First-principles data

* ZrTi$_{2}$Fe$_{2}$Cu (space group #107): DFT (PBEsol) volume 13.9 Å³/atom
* YPt$_{2}$Cu (space group #139), (100) surface plane, film 8.2 angstroms in thickness: HSE03 density of states within about 0.2 eV of the Fermi level 0.292 states/eV per atom
* Pd$_{8}$In$_{2}$Bi (space group #123), neutral In monovacancy, 33 atoms/cell: HSEsol density of states within about 0.4 eV of the Fermi level 0.408 states/eV per atom
* InAl4PAs4 (space group Cm): DFT (PBEsol) (remark: doubtful) mean electron mass 0.33 m_e
* Ti6Ir7Al16 (space group Fm-3m), In substituting for Ir (site 2 of 2), 1 in 7: HISS density of states within about 0.4 eV of the Fermi level 0.185 states/eV per atom
* SrScCuTe3 (space group Cmcm), neutral Cu-on-Te antisite (3-fold site), 36-atom cell, from the pure elements: vdW-DF3-opt1 (remark: doubtful: it includes the strain energy of another functional's geometry) defect formation energy 3.26 eV
* Sc$_{2}$InAl$_{3}$N$_{6}$ (space group #25), Al-site Cd (site 3 of 3), 1 out of 12: r2SCAN meta-GGA substitution energy 5.59 eV
* CoRe2O8 (space group P-3m1), sheet, 1 layer: HSE06 hybrid DFT (remark: doubtful: it includes the strain energy of another functional's geometry) energy of formation -1.49 eV/atom
* ordered Pb$_{3}$SnSe$_{3.5}$Te$_{0.5}$ (space group #6), neutral Sn-on-Pb antisite (site 3 of 6), 32 atoms/cell: GAM calculated widest gap near the Fermi level 0.403 eV, calculated gap between filled and empty levels 0.403 eV
* K$_{2}$HfF$_{6}$ (space group #189): r2SCAN meta-GGA energy of formation -3.71 eV/atom
* Au$_{5}$Cu$_{3}$ (space group #65): r2SCAN meta-GGA density of states within about 0.4 eV of the Fermi level 0.275 states/eV per atom
* L12 TiRh$_{3}$, Ti-site Zr, dopant: Zr, 12.5%: r2SCAN meta-GGA lattice constant a 3.835 Å, mean distance from the doped site to its 12 nearest neighbours 2.757 Å, change in volume per atom 1.133 %
* Cd$_{2}$GeAs$_{4}$ (space group #62), As-site Zn (3-fold site), 1 out of 16: HSE06 hybrid DFT (remark: doubtful: the run may have ended in a false, metastable or unconverged electronic or spin state) calculated widest gap near the Fermi level 0.500 eV
* Mo$_{2}$C (space group #60), (110) surface plane, film 7.4 angstroms in thickness: r2SCAN meta-GGA work function 3.76 eV; vs measured: Mo2C (phase not stated): work function = 4.74 eV
* TiV$_{2}$, film with its surfaces parallel to the (110) planes, thickness ≈ 9 Å, Zr substituted for the outermost Ti: DFT (PBEsol) work function 4.25 eV
* W$_{2}$TiMoS$_{8}$ (space group #156), Mo-site Sb, 1 out of 4: BEEF-vdW (remark: doubtful: it includes the strain energy of another functional's geometry) substitution energy 5.15 eV